- GaN (gallium(III) nitride), substitutional Sb on the Ga site, total magnetic moment 0 μB for q = +2 and 1 μB for q = +1: DD-r2SCAN (remark: such values missed their lab check) vertical photoionisation energy for electron release from charge state +1 1.82 eV, classical (Franck-Condon) emission energy for radiative hole capture at charge +1 1.87 eV
- baddeleyite-type hafnia, H at an interstitial site neighboring substitutional Al on the Hf site, total magnetic moment 1 μB for q = +1 and 0 μB for q = 0: DD-r2SCAN (remark: the same atoms are lower as another defect; the host also self-traps holes; such values missed their lab check) E_abs for hole photoemission to the valence band from q = +1 (vertical) 2.30 eV
- monoclinic ZrO2 (P21/c), Os on Zr's site, net spin 0 μB at charge -2 and 1 μB at charge -3, in a metastable form at charge -2: DD-r2SCAN (remark: a lower electronic state was found; one charge is never the lowest (negative U); such values missed their lab check) vertical photoionisation energy for electron release from charge state -3 3.02 eV
- Si (silicon), Li at an interstitial site neighboring a lattice vacancy, total magnetic moment 2 μB for q = -1 and 1 μB for q = -2: HISS (remark: the spin is unsure; such values missed their lab check) vertical photoionisation energy for electron release from charge state -2 0.38 eV, classical (Franck-Condon) emission energy for radiative hole capture at charge -2 1.04 eV
- alpha-quartz silicon dioxide (P3221), substitutional Os on the Si site, M_tot = 3 μ_B at q = -1, M_tot = 2 μ_B at q = -2, metastable state at q = -2: HISS (remark: such values missed their lab check) vertical photoionisation energy for electron release from charge state -2 1.91 eV, classical (Franck-Condon) emission energy for radiative hole capture at charge -2 7.06 eV
- zinc-blende InP (F-43m), vacancy of P, net spin 0 μB at charge +1 and 1 μB at charge 0: DD-r2SCAN (remark: one charge is never the lowest (negative U); such values missed their lab check) vertical photoionisation energy for electron release from charge state 0 0.65 eV, classical (Franck-Condon) emission energy for radiative hole capture at charge 0 0.83 eV
- alpha-aluminum oxide, substitutional Ir on the Al site, total magnetic moment 2 μB for q = -2 and 1 μB for q = -3: DFT-r2SCAN (remark: one charge is never the lowest (negative U); the spin is unsure; such energies were too low in their lab check) vertical photoionisation energy for electron release from charge state -3 3.47 eV, classical (Franck-Condon) emission energy for radiative hole capture at charge -3 3.68 eV
- beta-Si3N4 (P63/m), interstitial Ti, net spin 1 μB at charge -1 and 0 μB at charge -2: DFT-r2SCAN (remark: one charge is never the lowest (negative U); such energies were too low in their lab check) vertical photoionisation energy for electron release from charge state -2 2.18 eV, classical (Franck-Condon) emission energy for radiative hole capture at charge -2 2.80 eV
- InGaZnO4 (P2/m), Pt on Ga's site, with its cations ordered, net spin 1 μB at charge 0 and 0 μB at charge -1: DFT-HSE06 (remark: such energies were too low in their lab check) vertical photoionisation energy for electron release from charge state -1 1.82 eV, classical (Franck-Condon) emission energy for radiative hole capture at charge -1 1.20 eV
- cubic indium(III) oxide, substitutional vanadium on the In site, indium site having 6 oxygen neighbours, mean distance 2.19 Å, excess of spin-up over spin-down worth 0 μB at charge +2 and 1 μB at charge +1: DFT-HSE06 (remark: such energies were too low in their lab check) vertical photoionisation energy for electron release from charge state +1 2.06 eV
- GaAs (gallium(III) arsenide), substitutional Hf on the Ga site, total magnetic moment 0 μB for q = +1 and 1 μB for q = 0: DFT-HSE06 (remark: such energies were too low in their lab check) vertical photoionisation energy for electron release from charge state 0 0.14 eV, classical (Franck-Condon) emission energy for radiative hole capture at charge 0 1.21 eV
- ordered Hf0.5Zr0.5O2 (Pc), substitutional Co on the Hf site, M_tot = 2 μ_B at q = +1, M_tot = 3 μ_B at q = 0, metastable state at q = 0: DFT-r2SCAN (remark: the same atoms are lower as another defect; a lower electronic state was found; the host also self-traps holes; such energies were too low in their lab check) E_abs for hole photoemission to the valence band from q = +1 (vertical) 1.64 eV